Ba3Mg3In8 [Immm]; r2SCAN meta-GGA; ε2^inter(3 eV) 12; ε2^inter(5 eV) 3.6